{"formula": "amorphous indium gallium zinc oxide with an atomic ratio of In:Ga:Zn = 4:2:3", "case": "defect-free", "xc": "r²SCAN ΔSCF", "remark": "such values missed their lab check; a learned potential made the glass", "change in the mean binding-energy difference O 1s less Ga 2p (relative to crystalline β-Ga2O3, mean over 6 quenched samples) [eV]": -0.32, "change in the mean binding-energy difference O 1s less Ga 2p (relative to crystalline β-Ga2O3, lowest of 6 quenched samples) [eV]": -0.37, "change in the mean binding-energy difference O 1s less Ga 2p (relative to crystalline β-Ga2O3, highest of 6 quenched samples) [eV]": -0.22, "between-sample variability (1 s.d.) of the shift in the mean O 1s binding energy referenced to Ga 2p, for 6 quenched samples [eV]": 0.06, "change in the mean binding-energy difference O 1s less In 3d (relative to crystalline In2O3, mean over 6 quenched samples) [eV]": 0.09, "change in the mean binding-energy difference O 1s less In 3d (relative to crystalline In2O3, lowest of 6 quenched samples) [eV]": -0.02}
{"formula": "amorphous indium gallium zinc oxide with an atomic ratio of In:Ga:Zn = 3:1:2", "case": "defect-free", "xc": "r²SCAN ΔSCF", "remark": "such values missed their lab check; a learned potential made the glass", "change in the mean binding-energy difference O 1s less Ga 2p (relative to crystalline β-Ga2O3, mean over 7 quenched samples) [eV]": -0.39, "change in the mean binding-energy difference O 1s less Ga 2p (relative to crystalline β-Ga2O3, lowest of 7 quenched samples) [eV]": -0.47, "change in the mean binding-energy difference O 1s less Ga 2p (relative to crystalline β-Ga2O3, highest of 7 quenched samples) [eV]": -0.30, "between-sample variability (1 s.d.) of the shift in the mean O 1s binding energy referenced to Ga 2p, for 7 quenched samples [eV]": 0.06, "change in the mean binding-energy difference O 1s less In 3d (relative to crystalline In2O3, mean over 7 quenched samples) [eV]": 0.02, "change in the mean binding-energy difference O 1s less In 3d (relative to crystalline In2O3, lowest of 7 quenched samples) [eV]": -0.05}
{"formula": "amorphous In-Ga-O with In:Ga = 3:1", "case": "defect-free", "xc": "HSE06 ΔSCF on r²SCAN geometries", "remark": "such values missed their lab check; a learned potential made the glass", "change in the mean binding-energy difference O 1s less Ga 2p (relative to crystalline β-Ga2O3, mean over 4 quenched samples) [eV]": -0.39, "change in the mean binding-energy difference O 1s less Ga 2p (relative to crystalline β-Ga2O3, lowest of 4 quenched samples) [eV]": -0.46, "change in the mean binding-energy difference O 1s less Ga 2p (relative to crystalline β-Ga2O3, highest of 4 quenched samples) [eV]": -0.33, "between-sample variability (1 s.d.) of the shift in the mean O 1s binding energy referenced to Ga 2p, for 4 quenched samples [eV]": 0.06, "change in the mean binding-energy difference O 1s less In 3d (relative to crystalline In2O3, mean over 4 quenched samples) [eV]": -0.04, "change in the mean binding-energy difference O 1s less In 3d (relative to crystalline In2O3, lowest of 4 quenched samples) [eV]": -0.09}
{"formula": "amorphous InGaZnO₄ quenched at 3 K/ps", "case": "defect-free", "xc": "HSE06 ΔSCF on r²SCAN geometries", "remark": "such values missed their lab check; a learned potential made the glass", "change in the mean binding-energy difference O 1s less Ga 2p (relative to crystalline β-Ga2O3, mean over 7 quenched samples) [eV]": -0.24, "change in the mean binding-energy difference O 1s less Ga 2p (relative to crystalline β-Ga2O3, lowest of 7 quenched samples) [eV]": -0.28, "change in the mean binding-energy difference O 1s less Ga 2p (relative to crystalline β-Ga2O3, highest of 7 quenched samples) [eV]": -0.18, "between-sample variability (1 s.d.) of the shift in the mean O 1s binding energy referenced to Ga 2p, for 7 quenched samples [eV]": 0.04, "change in the mean binding-energy difference O 1s less In 3d (relative to crystalline In2O3, mean over 7 quenched samples) [eV]": 0.12, "change in the mean binding-energy difference O 1s less In 3d (relative to crystalline In2O3, lowest of 7 quenched samples) [eV]": -0.03}
{"formula": "amorphous Ga-Zn oxide (Ga:Zn = 5:1)", "case": "defect-free, quenched sample 2", "xc": "LAK ΔSCF on r²SCAN geometries", "remark": "such values missed their lab check; a learned potential made the glass", "change in mean [BE(O 1s) − BE(Ga 2p)] vs. crystalline β-Ga₂O₃ [eV]": -0.02, "Δ[EB(O 1s) − EB(Zn 2p)] (mean binding energies, relative to crystalline ZnO) [eV]": 0.07}
{"formula": "amorphous Ga-Zn oxide (Ga:Zn = 1:1)", "case": "defect-free, quenched sample 2", "xc": "HSE06 ΔSCF on r²SCAN geometries", "remark": "such values missed their lab check; a learned potential made the glass", "change in mean [BE(O 1s) − BE(Ga 2p)] vs. crystalline β-Ga₂O₃ [eV]": -0.16, "Δ[EB(O 1s) − EB(Zn 2p)] (mean binding energies, relative to crystalline ZnO) [eV]": -0.22}
{"formula": "amorphous Ga-Zn oxide (Ga:Zn = 1:5)", "case": "defect-free, quenched sample 2", "xc": "r²SCAN ΔSCF", "remark": "such values missed their lab check; a learned potential made the glass", "change in mean [BE(O 1s) − BE(Ga 2p)] vs. crystalline β-Ga₂O₃ [eV]": -0.20, "Δ[EB(O 1s) − EB(Zn 2p)] (mean binding energies, relative to crystalline ZnO) [eV]": -0.33}
{"formula": "a-Ga₂O₃", "case": "defect-free, quenched sample 3", "xc": "LAK ΔSCF on r²SCAN geometries", "remark": "such values missed their lab check; a learned potential made the glass", "change in mean [BE(O 1s) − BE(Ga 2p)] vs. crystalline β-Ga₂O₃ [eV]": -0.06}
{"formula": "amorphous In-Ga-Zn oxide (In:Ga:Zn = 5:1:6)", "case": "defect-free", "xc": "r²SCAN ΔSCF", "remark": "such values missed their lab check; a learned potential made the glass", "change in the mean binding-energy difference O 1s less Ga 2p (relative to crystalline β-Ga2O3, mean over 4 quenched samples) [eV]": -0.43, "change in the mean binding-energy difference O 1s less Ga 2p (relative to crystalline β-Ga2O3, lowest of 4 quenched samples) [eV]": -0.52, "change in the mean binding-energy difference O 1s less Ga 2p (relative to crystalline β-Ga2O3, highest of 4 quenched samples) [eV]": -0.27, "between-sample variability (1 s.d.) of the shift in the mean O 1s binding energy referenced to Ga 2p, for 4 quenched samples [eV]": 0.11, "change in the mean binding-energy difference O 1s less In 3d (relative to crystalline In2O3, mean over 4 quenched samples) [eV]": -0.03, "change in the mean binding-energy difference O 1s less In 3d (relative to crystalline In2O3, lowest of 4 quenched samples) [eV]": -0.05}